| Formula | Theory | Remark | Result |
|---|---|---|---|
| one H2 molecule on free-standing graphene with a divacancy whose 4 rim atoms each carry one H | transition-state theory on r²SCAN+rVV10 | not checked against measurements; rough, by a factor of ten or more; no tunnelling | common logarithm of the passage rate in s⁻¹ through one opening from gas at 1 bar and 25 °C -39.0; log10 of the pre-exponential factor in s⁻¹ for permeation per pore from the gas at 1 bar and 25 °C 4.9; common logarithm of the passage rate in s⁻¹ through one opening from gas at 1 bar and 400 °C -13.4; log10 of the pre-exponential factor in s⁻¹ for permeation per pore from the gas at 1 bar and 400 °C 6.1 |
| one Ar atom on free-standing monolayer 1H-MoSe2 with one Se vacancy in the upper face | transition-state theory on HSE06-D3(BJ) on r²SCAN+rVV10 geometries | not checked against measurements; bonds of the sheet break open; new bonds form within the sheet; rough, by a factor of ten or more; no tunnelling | common logarithm of the passage rate in s⁻¹ through one opening from gas at 1 bar and 25 °C -121.7; common logarithm of the passage rate in s⁻¹ through one opening from gas at 1 bar and 400 °C -50.6 |
| isolated Cl atom on free-standing graphene containing a 21.8° tilt GB composed of five- and seven-membered rings | transition-state theory on HSE06-D3(BJ) on r²SCAN+rVV10 geometries | not checked against measurements; bonds of the sheet break open; a lower site may be missing; the atom probably desorbs more easily than it passes; rough, by a factor of ten or more; no tunnelling | base-10 logarithm of the through-sheet barrier-crossing rate in s⁻¹ (from the landing position, 25 °C) -135.2; base-10 logarithm of the through-sheet barrier-crossing rate in s⁻¹ (from the landing position, 400 °C) -53.5 |
| one Ne atom on free-standing monolayer 1H-WS2 with a vacancy of one W and three of its S neighbours (cut from the upper face) | transition-state theory on r²SCAN+rVV10 | not checked against measurements; the defect has reconstructed, with an atom moved to another site; rough, by a factor of ten or more; no tunnelling | common logarithm of the passage rate in s⁻¹ through one opening from gas at 1 bar and 25 °C -36.8; log10 of the pre-exponential factor in s⁻¹ for permeation per pore from the gas at 1 bar and 25 °C 5.9; common logarithm of the passage rate in s⁻¹ through one opening from gas at 1 bar and 400 °C -12.8; log10 of the pre-exponential factor in s⁻¹ for permeation per pore from the gas at 1 bar and 400 °C 6.1 |
| one Cl atom on free-standing monolayer 1H-WSe2 with two Se vacancies, one in each face and as close as they can be | transition-state theory on r²SCAN+rVV10 | not checked against measurements; bonds of the sheet break open; rough, by a factor of ten or more; no tunnelling | base-10 logarithm of the through-sheet barrier-crossing rate in s⁻¹ (from the landing position, 25 °C) -41.7; log₁₀ of the TST pre-exponential factor in s⁻¹ for through-sheet crossing from the landing site, 25 °C 12.6; base-10 logarithm of the through-sheet barrier-crossing rate in s⁻¹ (from the landing position, 400 °C) -11.4; log₁₀ of the TST pre-exponential factor in s⁻¹ for through-sheet crossing from the landing site, 400 °C 12.6 |
| one Br atom on free-standing monolayer 1H-WSe2 with two Se vacancies, one in each face and as close as they can be | transition-state theory on rev-vdW-DF2 on r²SCAN+rVV10 geometries | not checked against measurements; bonds of the sheet break open; new bonds form within the sheet; an electronic state is unsure; the atom probably desorbs more easily than it passes; rough, by a factor of ten or more; no tunnelling | base-10 logarithm of the through-sheet barrier-crossing rate in s⁻¹ (from the landing position, 25 °C) -40.0; base-10 logarithm of the through-sheet barrier-crossing rate in s⁻¹ (from the landing position, 400 °C) -10.8 |
| one Se atom on free-standing graphene with a divacancy whose 4 rim atoms each carry one H | transition-state theory on r²SCAN+rVV10 | not checked against measurements; the atom probably desorbs more easily than it passes; rough, by a factor of ten or more; no tunnelling | base-10 logarithm of the through-sheet barrier-crossing rate in s⁻¹ (from the landing position, 25 °C) -24.7; log₁₀ of the TST pre-exponential factor in s⁻¹ for through-sheet crossing from the landing site, 25 °C 12.0; base-10 logarithm of the through-sheet barrier-crossing rate in s⁻¹ (from the landing position, 400 °C) -4.2; log₁₀ of the TST pre-exponential factor in s⁻¹ for through-sheet crossing from the landing site, 400 °C 12.0 |
| one Ne atom on free-standing monolayer 1H-MoS2 with a vacancy of one Mo and three of its S neighbours (cut from the upper face) | transition-state theory on rev-vdW-DF2 on r²SCAN+rVV10 geometries | not checked against measurements; the defect has reconstructed, with an atom moved to another site; rough, by a factor of ten or more; no tunnelling | common logarithm of the passage rate in s⁻¹ through one opening from gas at 1 bar and 25 °C -40.6; common logarithm of the passage rate in s⁻¹ through one opening from gas at 1 bar and 400 °C -14.4 |
| one O atom on free-standing monolayer 1H-MoS2 with two S vacancies, one in each face and as close as they can be | transition-state theory on rev-vdW-DF2 on r²SCAN+rVV10 geometries | not checked against measurements; bonds of the sheet break open; only between two bound sites, not for getting free; assumes that the spin changes freely; leaving the opening costs more; rough, by a factor of ten or more; no tunnelling | base-10 logarithm of the through-sheet barrier-crossing rate in s⁻¹ (from the landing position, 25 °C) -10.0; base-10 logarithm of the through-sheet barrier-crossing rate in s⁻¹ (from the landing position, 400 °C) 2.9 |
| one H atom on free-standing monolayer 1H-MoS2 with two S vacancies, one in each face and as close as they can be | transition-state theory on r²SCAN+rVV10 | not checked against measurements; only between two bound sites, not for getting free; leaving the opening costs more; rough, by a factor of ten or more; no tunnelling | base-10 logarithm of the through-sheet barrier-crossing rate in s⁻¹ (from the landing position, 25 °C) 6.4; log₁₀ of the TST pre-exponential factor in s⁻¹ for through-sheet crossing from the landing site, 25 °C 12.3; base-10 logarithm of the through-sheet barrier-crossing rate in s⁻¹ (from the landing position, 400 °C) 10.2; log₁₀ of the TST pre-exponential factor in s⁻¹ for through-sheet crossing from the landing site, 400 °C 12.8 |